Computed values

## AsS2 (C2/m, monoclinic)
HSE06 results
calculated band-gap energy: 1.6 eV

## Al2B8Ba4Br3NaO18 (P42nm, tetragonal)
r2SCAN+U, at the ground state's structure results
estimated energy separation from the Ce³⁺ 5d state to the conduction band minimum: 1.63 eV

## BV2 (I4/mcm, tetragonal)
a learned potential, on slabs that it relaxed and DFT didn't results
average surface energy of the equilibrium crystal shape from slabs relaxed with a machine-learned potential rather than DFT: 3.71 J/m²
fractional contribution of the dominant facet family to the Wulff surface area, using MLFF-relaxed rather than DFT-relaxed slabs: 43.2 %
flatness of the Wulff construction from slabs optimized with a machine-learned interatomic potential and not with DFT: 1.07
equilibrium morphology elongation (slabs optimised with an ML potential, not with DFT): 1
Wulff shape sphericity (MLIP-relaxed slabs, no DFT relaxation): 0.98

## (10-10)-oriented NiAs-type PdTe surface
PBEsol results
specific surface energy: 0.6 J/m²